Simulation summary

* a-InGaZnO4 at a low density of 5.24 g/cm³, In atom (neighbours O at 2.15, 2.23, 2.25, 2.30 and 2.47 Å; H at 1.75 Å; nearest metal Zn at 2.96 Å; 1.75 Å from the defect) at interstitial H (charge -1; as H on metal; nearest metals In at 1.7 Å, Ga at 2.7 Å, Zn at 3.0 Å, Zn at 3.3 Å and Ga at 3.5 Å): LAK on r²SCAN geometries (remark: such values missed their lab check, which had only other elements; a learned potential made the glass; usually not the lowest form at this charge; the sign means little, as η is near 1) C_Q (e²qQ/h) of ¹¹⁵In -313 MHz, quadrupolar asymmetry 0.95
* amorphous In-Ga-Zn-O (In:Ga:Zn = 2:1:1), In atom (bonded to 4 O; to 5 O without the defect; 2.79 Å from the defect) at an O vacancy (charge +2; the missing O was bonded to 3 In and 1 Zn; nearest metals Zn at 2.1 Å, In at 2.2 Å, In at 2.8 Å, In at 2.9 Å and Ga at 3.1 Å): LAK on r²SCAN geometries (remark: such values missed their lab check, which had only other elements; a learned potential made the glass; includes a lasting rearrangement of the glass) C_Q (e²qQ/h) of ¹¹⁵In 195 MHz
* amorphous In-Ga-Zn-O (In:Ga:Zn = 10:1:1), In atom (bonded to 4 O and 1 H; to 5 O without the defect; 1.95 Å from the defect) at interstitial H (charge -1; as H on metal; nearest metals In at 1.9 Å, In at 1.9 Å, In at 2.4 Å, Zn at 2.7 Å and In at 3.0 Å): DFT-r2SCAN (remark: such values missed their lab check, which had only other elements; a learned potential made the glass; usually not the lowest form at this charge) C_Q (e²qQ/h) of ¹¹⁵In 302 MHz, quadrupolar asymmetry 0.58
* amorphous In-Ga-Zn-O (In:Ga:Zn = 4:1:1), In atom (bonded to 5 O; 3.90 Å from the defect) at an O vacancy holding one H (charge -1; as H on metal; the missing O was bonded to 2 In, 1 Ga and 1 Zn; nearest metals Zn at 1.8 Å, In at 1.8 Å, Zn at 2.5 Å, In at 2.7 Å and In at 3.5 Å): LAK on r²SCAN geometries (remark: such values missed their lab check, which had only other elements; a learned potential made the glass; it may ionize in a larger cell; metals trap two of the electrons, and in HSE06 such forms are almost never as stable as charge +1) C_Q (e²qQ/h) of ¹¹⁵In -220 MHz
* amorphous In-Ga-Zn-O (In:Ga:Zn = 3:1:2), In atom (bonded to 5 O at 2.07 to 2.23 Å) (the lower in coupling of 2 such), defect-free quenched configuration #2: LAK on r²SCAN geometries (remark: such values missed their lab check, which had only other elements; a learned potential made the glass) C_Q (e²qQ/h) of ¹¹⁵In -244 MHz
* amorphous In2O3 (a-In2O3), In atom (bonded to 6 O at 2.08 to 2.26 Å), defect-free quenched configuration #4: LAK on r²SCAN geometries (remark: such values missed their lab check, which had only other elements; a learned potential made the glass) C_Q (e²qQ/h) of ¹¹⁵In -106 MHz
* amorphous In-Ga-O with In:Ga = 3:1, In atom (bonded to 6 O at 2.08 to 2.34 Å) (the higher in coupling of 2 such), defect-free quenched configuration #4: DFT-r2SCAN (remark: such values missed their lab check, which had only other elements; a learned potential made the glass) C_Q (e²qQ/h) of ¹¹⁵In 157 MHz, quadrupolar asymmetry 0.72
* amorphous In-Ga-O with In:Ga = 1:1, In atom (bonded to 5 O at 2.08 to 2.21 Å), defect-free quenched configuration #3: r²SCAN with semicore states (remark: such values missed their lab check, which had only other elements; a learned potential made the glass) C_Q (e²qQ/h) of ¹¹⁵In -160 MHz